Calculated properties

crystal, theory, remark, result
4H-SiC–a-Hf₂Ta₂O₉ interface, r2SCAN with hybrid band edges, a learned potential made the glass, "valence band offset (VBO, barrier for holes) 2.208 eV"
cubic calcium selenide (100) on top of half-Heusler LiAlSi(100), r2SCAN+rVV10 with HSE06 band edges, -, valence band discontinuity ΔE_v (positive if higher in the film) -2.20 eV; conduction band discontinuity ΔE_c (positive if higher in the film) 0.18 eV